{"formula": "Hf2Ta4C5", "sg": "C2/m", "case": "B substituting for C (next to 6 Hf), 1 in 15", "xc": "HSE06 hybrid DFT", "substitution energy [eV]": 0.66}